First-principles data

Si(100)-(2×1) passivated with one H per dimer atom (two per dimer), etch step Br2(g) → Br (on its neighbour Si) + Br (on the site's own Si), with the surface's Si-Si parted (the first reaction of Br2 near the Si-Si back bond of (*Si)2(*SiH)SiH), 1.18 nm^2 surface supercell | transition-state theory on RPBE//r²SCAN+rVV10 (remark: r2SCAN+rVV10 missed its lab check on barriers; another bond may react more easily) | log10 of the rate per vacant site in s⁻¹ for barrier crossing from the gas phase, 1 Torr and 25 °C -7.1 | log10 of the rate per vacant site in s⁻¹ for barrier crossing from the gas phase, 1 Torr and 250 °C -3.1 | log10 of the rate per vacant site in s⁻¹ for barrier crossing from the gas phase, 1 Torr and 600 °C -0.8